Computed values

* clean monoclinic HfO$_{2}$(001) surface, surface Hf atom (bonded to 5 O, and to Cl of the adsorbate; 0.6 Å below the adsorbate-free surface's top heavy atom) beside intact adsorbed HfCl4, coverage 0.95 per nm²: r2SCAN ΔSCF on r2SCAN+rVV10 geometries (remark: its lab check passed, but had no case like this; the surface is metastable, as it has a lower form; partly dissociated, with a bond stretched by over 18%; its calibration, in a metal, may not carry over; a bond of the surface opens; less sure for a transition metal in a compound) core-level Hf 4f7/2 binding energy (from the vacuum level of the adsorbate-free surface, calibrated to one measured line) 22.33 eV